Simulation summary

We ran Boltzmann equation in r²SCAN on Cs$_2$TlCdGaSe$_4$ (#19) (temperature: 300) and found that its directionally averaged lattice thermal conductivity κ$_L$ at 300 K from the r2SCAN phonon BTE is 0.23 W/m·K, its lowest directional κ$_L$ at 300 K (r2SCAN, phonon BTE) is 0.18 W/m·K, its lattice thermal conductivity anisotropy ratio κ$_{max}$/κ$_{min}$ at 300 K (BTE, r2SCAN) is 1.94, its mode-averaged phonon linewidth normalized by frequency at 300 K with the r2SCAN meta-GGA is 6.1 % and its wave-like tunneling fraction of the lattice thermal conductivity at 300 K calculated with r2SCAN is 48 %. We ran Boltzmann equation in r²SCAN on LiCu$_2$VS$_4$ (#111) (temperature: 300) and found that its directionally averaged lattice thermal conductivity κ$_L$ at 300 K from the r2SCAN phonon BTE is 8.01 W/m·K, its lowest directional κ$_L$ at 300 K (r2SCAN) is 3.87 W/m·K, its maximum-to-minimum directional phonon thermal conductivity ratio at 300 K from the r²SCAN functional is 2.6, its mode-averaged phonon linewidth normalized by frequency at 300 K with the r2SCAN meta-GGA is 2.0 % and its coherence fraction κ$_C$/(κ$_P$ + κ$_C$) at 300 K from r2SCAN BTE calculations is 1.19 %.